First-principles data

Calculations on solute Sn atoms in titanium disilicide (TiSi2) (space group Fddd, no. 70) (rich limits from the elemental reference phases or the onset of spontaneous vacancy formation, neglecting secondary compound phases) with optB86b-vdW on r2SCAN geometries (remark: not checked against measurements) yield an equilibrium activation energy of diffusion as an interstitial, from its most stable site (Ti-rich) of 4.68 eV and an equilibrium activation energy of diffusion as an interstitial, from its most stable site (Si-rich) of 3.85 eV.
With PBEsol on r2SCAN geometries, we obtain for solute Zn atoms in tungsten mononitride (WN) (space group Pm-3m, no. 221) (rich limits from the elemental reference phases or the onset of spontaneous vacancy formation, neglecting secondary compound phases) (remark: not checked against measurements) an equilibrium activation energy of diffusion as an interstitial, from its most stable site (W-rich) of 5.14 eV and an equilibrium activation energy of diffusion as an interstitial, from its most stable site (N-rich) of 5.14 eV.
Calculations on solute Ag atoms in tantalum carbide (TaC) (space group Fm-3m, no. 225) (rich limits from the elemental reference phases or the onset of spontaneous vacancy formation, neglecting secondary compound phases) with RPBE on r2SCAN geometries (remark: not checked against measurements) yield an equilibrium activation energy of diffusion as an interstitial, from its most stable site (Ta-rich) of 8.46 eV and an equilibrium activation energy of diffusion as an interstitial, from its most stable site (C-rich) of 8.87 eV.
Calculations on solute Ag atoms in titanium carbide (TiC) (space group Fm-3m, no. 225) (rich limits from the elemental reference phases or the onset of spontaneous vacancy formation, neglecting secondary compound phases) with PBEsol on r2SCAN geometries (remark: not checked against measurements) yield an equilibrium activation energy of diffusion as an interstitial, from its most stable site (Ti-rich) of 7.20 eV and an equilibrium activation energy of diffusion as an interstitial, from its most stable site (C-rich) of 6.53 eV.
With PBEsol on r2SCAN geometries, we obtain for solute Co atoms in molybdenum phosphide (MoP) (space group P-6m2, no. 187) (rich limits from the elemental reference phases or the onset of spontaneous vacancy formation, neglecting secondary compound phases) (remark: not checked against measurements) an equilibrium activation energy of diffusion as an interstitial, from its most stable site (Mo-rich) of 2.63 eV and an equilibrium activation energy of diffusion as an interstitial, from its most stable site (P-rich) of 4.16 eV.
With PBEsol on r2SCAN geometries, we obtain for solute Cu atoms in nickel monosilicide (NiSi) (space group Pnma, no. 62) (rich limits from the elemental reference phases or the onset of spontaneous vacancy formation, neglecting secondary compound phases) (remark: not checked against measurements) an equilibrium activation energy of diffusion as an interstitial, from its most stable site (Ni-rich) of 3.17 eV and an equilibrium activation energy of diffusion as an interstitial, from its most stable site (Si-rich) of 3.09 eV.
With RPBE on r2SCAN geometries, we obtain for solute Ta atoms in zirconium nitride (ZrN) (space group Fm-3m, no. 225) (rich limits from the elemental reference phases or the onset of spontaneous vacancy formation, neglecting secondary compound phases) (remark: not checked against measurements) an equilibrium activation energy of diffusion as an interstitial, from its most stable site (Zr-rich) of 10.20 eV and an equilibrium activation energy of diffusion as an interstitial, from its most stable site (N-rich) of 12.17 eV.
Calculations on solute Ru atoms in titanium nitride (TiN) (space group Fm-3m, no. 225) (rich limits from the elemental reference phases or the onset of spontaneous vacancy formation, neglecting secondary compound phases) with PBEsol on r2SCAN geometries (remark: not checked against measurements) yield an equilibrium activation energy of diffusion as an interstitial, from its most stable site (Ti-rich) of 6.40 eV and an equilibrium activation energy of diffusion as an interstitial, from its most stable site (N-rich) of 8.94 eV.
Calculations on solute Mo atoms in tantalum hemicarbide (Ta2C) (space group P-3m1, no. 164) (rich limits from the elemental reference phases or the onset of spontaneous vacancy formation, neglecting secondary compound phases) with optB86b-vdW on r2SCAN geometries (remark: not checked against measurements) yield an equilibrium activation energy of diffusion as an interstitial, from its most stable site (Ta-rich) of 9.14 eV and an equilibrium activation energy of diffusion as an interstitial, from its most stable site (C-rich) of 10.13 eV.
With PBEsol on r2SCAN geometries, we obtain for solute Al atoms in tantalum nitride (TaN) (space group P-6m2, no. 187) (rich limits from the elemental reference phases or the onset of spontaneous vacancy formation, neglecting secondary compound phases) (remark: not checked against measurements) an equilibrium activation energy of diffusion as an interstitial, from its most stable site (Ta-rich) of 9.66 eV and an equilibrium activation energy of diffusion as an interstitial, from its most stable site (N-rich) of 12.33 eV.
Calculations on solute Cu atoms in tantalum disilicide (TaSi2) (space group P6222, no. 180) (rich limits from the elemental reference phases or the onset of spontaneous vacancy formation, neglecting secondary compound phases) with optB86b-vdW on r2SCAN geometries (remark: not checked against measurements) yield an equilibrium activation energy of diffusion as an interstitial, from its most stable site (Ta-rich) of 4.00 eV and an equilibrium activation energy of diffusion as an interstitial, from its most stable site (Si-rich) of 3.32 eV.
With PBEsol on r2SCAN geometries, we obtain for solute Cu atoms in tungsten (W) (space group Pm-3n, no. 223) (remark: the same calculation in r2SCAN missed its lab check) an equilibrium activation energy of diffusion as an interstitial, from its most stable site of 5.30 eV.